* (110)-oriented tetragonal Au2AgZn surface [P4/mmm], slab thickness = 10.4 Å: LDA (VWN) (remark: doubtful) electronic density of states near the Fermi level (within about 0.2 eV) 0.233 states/eV per atom